According to harmonic transition-state theory on RPBE//rev-vdW-DF2, the bond-breaking step MoO2F* → MoO2* + F* on silicon-precovered molybdenum (110), 16.9 Si nm⁻² (1.12 nm² surface supercell) (remark: the surface itself rearranges; the layer rearranges into a higher form than its reference, and a lower one may exist; an adsorbed state may be short-lived; the barrier may be too high, as the path starts above the reactants' lowest state) has a lg(k_fwd/s⁻¹) at 200 °C of 8.9, a lg(k_fwd/s⁻¹) at 300 °C of 9.7 and a lg(k_fwd/s⁻¹) at 400 °C of 10.2.
According to harmonic transition-state theory on rev-vdW-DF2, CH3C(C)CC(CH3)CO* → CH3C(C)CCCH3* + CO* on Ru(10-11) (remark: this method missed its lab check on barriers) has a lg(k_fwd/s⁻¹) at 200 °C of 3.2, a lg(k_fwd/s⁻¹) at 300 °C of 5.1, a lg(k_fwd/s⁻¹) at 400 °C of 6.5 and a log10(k_rev/s⁻¹) at 300 °C, per site at unit coverages of -0.2.